TM predicts that CuHfSn in P63mc (remark: doubtful: it includes the strain energy of another functional's geometry) has a formation energy per atom of -0.4 eV/atom.
hybrid DFT (HSE06) predicts that AgTaO3 in C2/m (-1.6% biaxial strain parallel to (010)) has a computed minimum direct band gap of 3.360 eV.
optPBE-vdW gives Li4CuAsBrCl in Imm2 a formation energy per atom of -1.1 eV/atom.
r2SCAN-L predicts that LaAuZn2Ge in Imm2 (remark: doubtful: it includes the strain energy of another functional's geometry) has a formation energy per atom of -0.6 eV/atom.
DFT (PBEsol) gives Ti2HfRh3 in P4/mmm a stiffness matrix element C33 of 304.8 GPa, a stiffness matrix element C44 of 55.42 GPa, an isotropically averaged Drude plasma energy of 3.929 eV, an in-plane Drude plasma frequency of 4.368 eV, a free-carrier plasma energy in the c direction of 2.854 eV and a direction-averaged ρλ of 11.75 10⁻¹⁶ Ω m².
LAK predicts that Mg2ZnCdO4 in I-4 has a cell volume per atom of 13 Å³ per atom.
DFT (r2SCAN) gives BaIrNiCu in R3m (-0.8% biaxial strain parallel to (0001)) a cell volume per atom of 21 Å³ per atom.
TASK gives K2LiTlI4 in P2/m (remark: doubtful) a conduction-band effective mass of 0.68 m₀.
DFT (PBEsol) predicts that Rb2TeF4Br2 in I4/mmm has a Debye temperature Θ_D from the average sound velocity of 119.1 K.
RPA@r2SCAN predicts that MgZnS2 in P-4m2 has a ΔE relative to R3m of 0.85 meV/atom.
DFT (PBEsol) predicts that Rh3CuGa2 in P-3m1 has a cell volume per atom of 13 Å³ per atom.
WC gives Al2RuGa3 in R-3m (at the lattice parameters of Mg2RuGa3) an electronic density of states near the Fermi level (within about 0.2 eV) of 0.556 states/eV per atom.
rVV10 gives Hf3S3SeTe2 in P31m (+2.25% shear deformation between [11-20] and [0001]) (remark: without LO-TO splitting) a highest Γ-point phonon frequency of 276 cm-1.
hybrid DFT (HSE06) predicts that Mg5S2Te3 in I-4m2 (+5.4% shear deformation between [110] and [001]) has a computed bandgap of 3.0 eV.
DFT (PBEsol) gives Mg3GeN3 in R-3 a bulk modulus B of 68 GPa.
DFT (PBEsol) predicts that CuInGa4Te8 in P-42m has a bulk modulus B of 35 GPa.